Simulation summary

an interstitial N2 molecule in amorphous InGaZnO4 of low density (5.24 g/cm³), at a site beside a void where it rests at charge 0 as an N2 molecule, with N bonded to no metal, and N bonded to no metal, Fermi level at the conduction band minimum, against N2 gas
functional: HISS
remark: a learned potential made the glass; not checked against measurements; without dispersion; one site in one model
ΔE<sub>f</sub> (charge 0): 0.03 eV

m-hafnia, nitrogen-for-oxygen substitution, O site surrounded by 3 Hf atoms averaging 2.08 Å away, m<sub>tot</sub>(q = +3) = 0 μB, m<sub>tot</sub>(q = +2) = 1 μB, q = +3 not in its ground-state configuration
functional: HSE
remark: one charge is never the lowest (negative U); a lower electronic state was found; the host itself traps this carrier about as well
triple donor level (2+/3+) above E<sub>v</sub>: 0.46 eV
triple donor level (2+/3+) below E<sub>c</sub>: 5.26 eV

α-cristobalite SiO<sub>2</sub>(101) with an F coverage of 4.9 nm⁻², etch step (*O)2SiF2 + HF(g) + H2O(g) → (*O)SiF3 + *OH + H2O(g) (HF breaking the Si-O back bond, with H2O as the proton's relay; once the site has reacted with 1 HF), simulation cell with a 1.63 nm² cross-section parallel to the surface
functional: HSE06-D3(BJ)//r2SCAN+rVV10
remark: r2SCAN+rVV10 missed its lab check on barriers
intrinsic activation energy (relative to the adsorbed reactant): 0.75 eV
TS energy relative to separated reactants: -0.05 eV
E<sub>a</sub>,rev (from the adsorbed products): 0.53 eV

elementary step HCOOH* + F* ⟶ HCOO* + HF* on F-precovered Mo(110) at 10.7 F per nm², 1.12 nm² of surface per periodic cell
functional: harmonic transition-state theory on optB88-vdW//rev-vdW-DF2
remark: the same calculation in rev-vdW-DF2 missed its lab check on clean surfaces' barriers; the layer rearranges into a higher form than its reference, and a lower one may exist; the layer has a lower arrangement that the search missed
log10 of the forward reaction rate per site in s⁻¹ at unit coverages and 200 °C: 7.7
log10 of the forward reaction rate per site in s⁻¹ at unit coverages and 300 °C: 8.5
log10 of the forward reaction rate per site in s⁻¹ at unit coverages and 400 °C: 9.1

cyclo-[C(CH(CH<sub>3</sub>)<sub>2</sub>)CHCHC(CH<sub>3</sub>)(O)CHCH] on Ru(10-15)
functional: optB88-vdW//rev-vdW-DF2
remark: the same calculation in rev-vdW-DF2 missed its lab check
E<sub>form</sub> (ref. CH<sub>4</sub>(g), H<sub>2</sub>O(g), H<sub>2</sub>(g)): 6.33 eV

the gas-phase ion-pair formation e⁻ + AlMe2(OtBu) → AlMe(OtBu)⁺ + CH3⁻ + e⁻
functional: B2GP-PLYP-D3(BJ)//ωB97X-D3(BJ)
remark: not checked against measurements
thermochemical threshold at 0 K: 9.62 eV

cubic Si (silicon) in Fd-3m, No. 227, under uniaxial tension along [211], all other stress components relaxed
functional: r²SCAN
spacing of the Si-Si neighbours stretched most by the load at 12.5% strain in tension: 2.552 Å
spacing of the Si-Si neighbours stretched most by the load at 15% strain in tension: 2.602 Å
spacing of the Si-Si neighbours stretched most by the load at 17.5% strain in tension: 2.662 Å
spacing of the Si-Si neighbours stretched most by the load at 20% strain in tension: 2.726 Å
spacing of the Si-Si neighbours stretched most by the load at 22.5% strain in tension: 2.797 Å
spacing of the Si-Si neighbours stretched most by the load at 25% strain in tension: 2.876 Å

the gas-phase ion-pair formation e⁻ + Mo(PMe3) → Mo⁻ + PMe3⁺ + e⁻
functional: ωB97M-V//ωB97X-D3(BJ)
remark: not checked against measurements; a ground state's spin is unsure
thermochemical threshold at 0 K: 7.56 eV

gaseous borazine, B atom (bonded to H and 2 N; one of 3 alike), isolated gas-phase molecule
functional: r2SCAN on r2SCAN+rVV10 geometries
Bader charge on B in the ground state: 2.09 e
atoms-in-molecules (AIM) charge on B with the core vacancy present and its charge counted: 1.02 e

La substituting for Ru in amorphous Ru<sub>50</sub>Ta<sub>50</sub>, arithmetic mean over sites
functional: RPBE on r2SCAN geometries
remark: not checked against measurements; a learned potential made the glass; only 2 sites gave a value
substitutional defect formation energy (bulk La and bulk Ru reservoirs): 2.88 eV

[Cu(NCS)(H<sub>2</sub>O)<sub>3</sub>] in water, tetrahedral, singlet, ligand bound by 1 N; ligand, in any protonation state: thiocyanate
functional: B3LYP-D4/C-PCM with 12 explicit outer waters
mean Cu–N_ligand bond distance: 1.897 Å
average Cu–O distance to the coordinated water molecules: 2.208 Å
number of solute–outer water hydrogen bonds with the solute as donor: 6
number of H-bonds accepted from outer-shell waters: 5

amorphous 5:1:3 indium-gallium-zinc oxide, In atom (bonded to 5 O; 3.57 Å from the defect) at an O vacancy (charge 0; the missing O was bonded to 3 In and 1 Zn; nearest metals In at 1.7 Å, In at 1.8 Å, In at 2.7 Å, Zn at 2.7 Å and In at 3.6 Å)
functional: r²SCAN
remark: such values missed their lab check, which had only other elements; a learned potential made the glass
¹¹⁵In C_Q: -288 MHz
electric field gradient asymmetry parameter: 0.47

sapphire (aluminum oxide), aluminum vacancy, total magnetization (μB): 1 for q = -2, 0 for q = -3
functional: DD-r2SCAN
remark: such values missed their lab check
PL band width W(0 K) for electron capture by the -2 state: 0.83 eV
FWHM at 0 K of the luminescence from hole capture by a centre of charge -3: 0.75 eV

amorphous In-Zn oxide (In:Zn = 1:2), O atom (bonded to 1 In and 3 Zn; 3.29 Å from the defect) at interstitial H (charge -1; as a hydroxyl; nearest metals Zn at 2.5 Å, Zn at 2.5 Å, In at 2.5 Å, Zn at 2.6 Å and Zn at 2.8 Å)
functional: r²SCAN
remark: not checked against measurements; a learned potential made the glass; metals trap two of the electrons, and in HSE06 such forms are almost never as stable as charge +1; without the cell's charged background, about 0.2 eV higher per unit of positive charge; with the core hole its sign may differ
O 1s XPS binding energy shift (initial-state approximation) referenced to the mean of all O sites in the defect-free film: 0.26 eV
change in the atom's initial-state O 1s binding energy on introducing the defect: 0.13 eV

Si at the coincidence interface of Ru(0001) with bcc Ta(110), one solute atom per 0.76 nm², matched at 6:5 surface cells, rotated by 19.5°, Ta strained by 0.2% and -1.8%
functional: r²SCAN
remark: this method missed its lab check; an idealized interface, with no sites tried inside the Ta; the conductor would break within itself first
Rice-Wang embrittlement energy per solute atom, signed negative for embrittlers and positive for cohesion enhancers, solute ending up on the Ta fracture surface: 0.22 eV
work of separation with solute minus that without, per area (solute on the Ta side of the fracture): 0.05 J/m^2